Mo(NH3)P bound to the (001) face of β-Mo2N terminated by both molybdenum and nitrogen by rev-vdW-DF2 -> smallest bond length between Mo of the adsorbate and N of the surface 2.00 Å, shortest bond between an Mo atom of the adsorbate and an Mo atom of the surface 2.30 Å, smallest bond length between P of the adsorbate and Mo of the surface 2.54 Å, Mo–N bond length in the adsorbate 2.27 Å, maximum N–H bond distance in the adsorbate 1.03 Å, Mo–P bond length in the adsorbate 2.42 Å